{"formula": "anion dissociation (RhBr₂⁻ → RhBr + Br⁻, gas phase)", "xc": "ωB97M-V//ωB97X-D3(BJ)", "remark": "not checked against measurements", "reaction energy for dissociation at 0 K [eV]": 2.70}
{"formula": "tantalum at a Σ3 (110) twist grain boundary in body-centered cubic molybdenum", "case": "substitutional at Mo site, 4.75 solute atoms/nm²", "xc": "r2SCAN + Landauer transport", "remark": "this method missed its lab check on pure metals' clean boundaries; the solute hardly binds there; the solute's site lies off the boundary plane; may not be converged", "solute-induced increase in specific grain boundary resistance [fΩ m²]": 0.11, "area-normalized resistance [fΩ m²]": 0.870, "average probability of electron reflection [%]": 50.2, "area-normalised Landauer conductance, G/A [×10¹⁵ S/m²]": 0.5766}
{"formula": "zinc-blende GaAs", "case": "Pb(Ga), q = +1, defect density 1×10²⁰ cm⁻³, without phonon-carrier scattering", "xc": "r2SCAN + T-matrix and Boltzmann transport", "remark": "this method missed its lab check on dopants that give free carriers; the defect's scattering is probably a little low", "phonon thermal conductivity at 300 K with mean free paths limited to 20 nm by boundary scattering [W/(m·K)]": 5.78, "phonon thermal conductivity at 300 K with mean free paths limited to 100 nm by boundary scattering [W/(m·K)]": 11.0, "phonon thermal conductivity at 300 K with mean free paths limited to 1000 nm by boundary scattering [W/(m·K)]": 17.4}
{"formula": "amorphous In-Ga-Zn-O (In:Ga:Zn = 1:4:1)", "case": "O atom (bonded to 1 In, 2 Ga and 1 Zn; 2.69 Å from the defect) at interstitial H (charge -1; as H on metal; nearest metals Zn at 1.6 Å, Ga at 1.8 Å, Ga at 2.7 Å, Ga at 3.4 Å and Ga at 3.4 Å)", "xc": "LAK on r2SCAN geometries", "remark": "such values missed their lab check; a learned potential made the glass; usually not the lowest form at this charge; the sign means little, as η is near 1", "¹⁷O C_Q [MHz]": 4.04}
{"formula": "gas-phase dissociative electron attachment e⁻ + AsH2(SMe) → AsH2⁻ + SMe", "xc": "B2GP-PLYP-D3(BJ)//ωB97X-D3(BJ)", "remark": "not checked against measurements", "thermochemical reaction threshold ΔE(0 K) [eV]": 1.28}
{"formula": "Al(CH3)3 adsorbed on Al/Ni-terminated NiAl(110) precovered with 3.7 (Cp) per nm²", "case": "1.64 nm² cell", "xc": "rev-vdW-DF2", "remark": "this method missed its lab check on clean surfaces; it may split as it lands", "adsorbate binding energy (negative = attractive) [eV]": -0.68}
{"formula": "OH-terminated α-cristobalite SiO₂(101) bearing 4.9 single Si–OH groups per square nanometer", "case": "O atom (in C6H17N2OZr; bonded to H and Zr; accepting an H bond from O) of the adsorbed product of the step O-Zr(NEtMe)3* + H2O → O-Zr(NEtMe)2(OH)* + HNEtMe (earlier: Zr(NEtMe)4 binds at O-H and loses NEtMe as HNEtMe), adsorption density 0.61 nm⁻²", "xc": "HSE06 ΔSCF on r2SCAN+rVV10 geometries", "remark": "not checked against measurements; the product may have lower forms", "O 1s XPS peak shift in binding energy, referenced to O with 2 bonded H neighbours in H₂O vapour [eV]": -2.93}
{"formula": "gas-phase reaction ZnCl(NMe2) → Zn(NMe2) + Cl", "xc": "a collision-limit estimate on ωB97M(2)//PBE0-D3(BJ)", "remark": "not checked against measurements", "upper limit of log10 k∞ (k∞ in s⁻¹) at 200 °C": -32.4, "upper limit of log10 k∞ (k∞ in s⁻¹) at 300 °C": -23.7, "upper limit of log10 k∞ (k∞ in s⁻¹) at 400 °C": -17.6}
{"formula": "V_O+H complex in a-GaZnO with Ga:Zn = 1:5", "case": "average for 3 sites, each surrounded by 2 Ga and 1 Zn, Fermi energy at the conduction band edge, chemical potentials set by ½O₂ and ½H₂", "xc": "DFT-HSE06", "remark": "a learned potential made the glass; not checked against measurements; some of its traps are shallow in r2SCAN, and may ionise in a larger cell", "charged-state formation energy (q = -1) [eV]": 4.67}
{"formula": "O-site F dopant in amorphous InGaZnO (In/Ga/Zn = 1/1/2)", "xc": "DD-PBE0", "remark": "a learned potential made the glass; not checked against measurements; some of its traps are shallow in r2SCAN, and may ionise in a larger cell", "site-to-site standard deviation of the +1/-1 thermodynamic transition level [eV]": 0.32}
{"formula": "hexagonal titanium aluminum nitride (Ti₂AlN)", "sg": "P6₃/mmc", "case": "Hᵢ, alternative low-energy configuration, H coordinated to 3 Al and 2 Ti, 1.72 Å from the closest Al site of the defect-free lattice", "xc": "DFT-r2SCAN", "shortest hydrogen-aluminum distance [angstrom]": 1.93, "shortest hydrogen-titanium distance [angstrom]": 2.16}
{"formula": "InGaZnO₄ (amorphous, quench rate = 270 K/ps)", "case": "O atom (bonded to 1 In, 1 Ga and 1 Zn; 3.59 Å from the defect) at interstitial H (charge -1; as H on metal; nearest metals In at 1.8 Å, Zn at 2.1 Å, In at 2.8 Å, Ga at 3.1 Å and Zn at 3.3 Å)", "xc": "HSE06 on r2SCAN geometries", "remark": "such values missed their lab check; a learned potential made the glass; usually not the lowest form at this charge; includes a lasting rearrangement of the glass; the sign means little, as η is near 1", "¹⁷O C_Q [MHz]": -4.48}
{"formula": "gaseous MoCp(CO)2⁺", "case": "triplet, cation of: dicarbonyl(cyclopentadienyl)molybdenum", "xc": "ωB97X-D3(BJ)", "remark": "a ground state's spin is unsure", "shortest center-to-ligand Mo-C distance [angstrom]": 2.062, "maximum centre-to-ligand Mo–C distance [angstrom]": 2.332, "C-Mo-C bond angle [°]": 91, "C–Mo–Cg angle (Cg = Cp ring centroid) [°]": 116}
{"formula": "(112̄3)[11̄00] symmetric tilt grain boundary in hcp Ru", "xc": "RPBE", "remark": "not checked against measurements", "work of separation, W_sep [J m-2]": 4.28}
{"formula": "krypton–xenon neutral-atom pair in isolation", "case": "lowest state found, impact parameter b = 0, vs. E_cm", "xc": "scalar-relativistic MP2", "remark": "the same calculation in r2SCAN missed its lab check on noble gases' repulsion below 80 eV", "r_min(E = 1 eV) [angstrom]": 2.823, "r_min(E = 3 eV) [angstrom]": 2.479, "r_min(E = 10 eV) [angstrom]": 2.070, "r_min(E = 30 eV) [angstrom]": 1.669, "r_min(E = 100 eV) [angstrom]": 1.273, "r_min(E = 300 eV) [angstrom]": 0.962}
{"formula": "CH₃C(CH)CH₃* → CH₃C(C)CH₃* + H* on Rh(111)", "xc": "RPBE//rev-vdW-DF2", "remark": "not checked against measurements", "Δ_rE for separately adsorbed species [eV]": -0.53}
{"formula": "bare TiN(100)", "case": "reaction RuCp2 → C10H9Ru* + H* (by C-H scission, with the H going to the surface's N; RuCp2 = bis(cyclopentadienyl)ruthenium) at a full inhibitor layer of acetylacetone (enol) (bound by Hacac → C5H7O2* + ½ H2; 3.4 per nm²), less one molecule per cell,, 1.78 nm² cell", "xc": "r2SCAN+rVV10", "remark": "not checked against measurements", "transition-state level, with the zero of energy at the separated reactants [eV]": 1.73, "activation energy E_a referenced to the adsorbed state [eV]": 2.29, "E_TS(inhibited) − E_TS(uninhibited), each at its best site [eV]": 1.49, "reaction energy to the adsorbed products, relative to the separated reactants [eV]": 1.25}
{"formula": "silver–lead neutral-atom pair in isolation", "case": "lowest electronic state found, classical scattering, repulsive part of the potential, Pb projectile on a stationary Ag target, lab-frame energy", "xc": "scalar-relativistic r2SCAN", "remark": "not checked against measurements", "elastic stopping cross section at 292 eV [eV Å²]": 763, "elastic stopping cross section at 876 eV [eV Å²]": 1510, "elastic stopping cross section at 2921 eV [eV Å²]": 2900, "elastic stopping cross section at 8763 eV [eV Å²]": 4890}
{"formula": "an isolated pair of neutral Sb and Ba atoms", "case": "lowest electronic state found, spin-unrestricted", "xc": "scalar-relativistic r2SCAN", "expectation value of the S² operator with the atoms 0.35 Å apart": 0.75, "expectation value of the S² operator with the atoms 0.4 Å apart": 0.75, "expectation value of the S² operator with the atoms 0.45 Å apart": 0.75, "expectation value of the S² operator with the atoms 0.5 Å apart": 0.75, "expectation value of the S² operator with the atoms 0.6 Å apart": 3.75, "expectation value of the S² operator with the atoms 0.7 Å apart": 0.81}
{"formula": "NH₃ + Hf(OH)₃(OHf(OH)₃) → Hf(OH)₃(NH₂) + Hf(OH)₄ (in water)", "case": "1 molar in pure water, molecules treated as undissociated, explicit solvent omitted", "xc": "PBE0-D3(BJ)/SMD//B3LYP-D4", "remark": "checked against only a few measurements", "Gibbs free energy of reaction at 25 °C [kJ mol⁻¹]": 81.0}
{"formula": "clean (110) facet of W", "case": "dicarbonyl(methylcyclopentadienyl)(nitrosyl)molybdenum adsorbed on a full inhibitor layer of (dimethylamino)trimethylsilane (bound by SiMe3(NMe2) → SiC5H14N* + ½ H2; 2.0 per nm²), 1.48 nm² of surface per supercell", "xc": "optB88-vdW//r2SCAN+rVV10", "remark": "not checked against measurements", "adsorption energy for molecular (undissociated) adsorption, negative if favorable [eV]": -0.77}
{"formula": "α-Al₂O₃", "sg": "R3̄c", "case": "Ru(Al), spin state with total moment 0 μB for defect charge -1 and 1 μB for defect charge -2", "xc": "HISS", "remark": "one charge is never the lowest (negative U); the carrier changes its orbital on the way; from an extrapolated curve; such barriers missed their lab check, and real ones can be far lower", "classical barrier to electron trapping by the defect in charge state -1, from configuration-coordinate curves [eV]": 0.10}
{"formula": "hexagonal La₂O₃", "case": "Cu(La), lowest-energy structure taken separately for each charge", "xc": "DD-r2SCAN", "remark": "not checked against measurements", "relaxation volume at charge -1, Fermi level at the top of the valence band [Å³]": -4.6, "relaxation volume of the defect with charge -1, electron chemical potential at the CBM [Å³]": -5.1}
{"formula": "N-decorated O vacancy near the interface of amorphous Al₂O₃ on amorphous InGaZnO₄", "case": "1.4 angstroms inside the Al₂O₃ (amorphous) from interface 2", "xc": "DFT-HSE06", "remark": "one site in one model; a nearby site is lower; a lower state of another sort isn't counted; a lower structure may be missing; includes a wider rearrangement of the stack; not checked against measurements", "energy of reaction for passivation, atoms referenced to N₂ molecules, Fermi energy at midgap of a-InGaZnO₄ (negative = exothermic) [eV]": 3.35, "passivation energy relative to NH₃ less 3/2 H₂, E_F at midgap of amorphous InGaZnO₄ (negative if exothermic) [eV]": 4.47}